Q: What does PBE+D4 give for the (0001) facet of 4H-Cu (P63/mmc) (14.7 Å thick layer)?
A: The E_vac − EF is 4.76 eV.
As measured, Cu (phase not stated) has a work function of 4.48 eV (approximate, surface state affects value, photoelectric threshold).

Q: What does LDA give for the (110) facet of RhAl3 (P4/mmm) (8.0 Å thick layer)?
A: The density of states within about 0.2 eV of the Fermi energy is 0.537 states/eV per atom.

Task: estimate the rev-vdW-DF2 result for a two-dimensional (2D) nanosheet of gamma-GaSe (3-layer-thick film) (remark: doubtful).
Answer: EA 4.32 eV
Measurements on GaSe (phase not stated) find an electron affinity of 3.35 eV.

Task: estimate the GFN1-xTB (tight binding) result for a neutral W-on-Mo antisite defect (W_Mo) (next to 6 S) in W2Mo2S7Se (Pm) (24 atoms per supercell).
Answer: calculated largest spacing between adjacent energy levels near the Fermi level 1.429 eV and calculated HOMO-LUMO energy gap ΔEHL 1.429 eV

Task: estimate the HSE06@PBE result for orthorhombic Ta3N5.
Answer: calculated energy gap 2.41 eV

Q: What does PBE0@PBE give for the (11-20) surface of NaNbO3 (R3c) (8.2 Å film)?
A: The calculated energy gap is 5.49 eV.
Experiment gives bulk NaNbO3 (orthorhombic perovskite, Pbcm) a band gap of 3.45 eV.

Task: estimate the PBEsol+U result for the neutral Ni vacancy (V_Ni) (site 2 of 2) in Ni6MnO8 (R-3m) (30 atoms per supercell) (remark: doubtful).
Answer: net μ_spin per cell 6 μ_B

Q: What does PBE give for Sn substituting for As (8-fold site) in CsRbSiAs2 (Ima2) (1 in 12)?
A: The net μ_spin per cell is 1 μ_B and the largest on-site spin moment is 0.701 μ_B.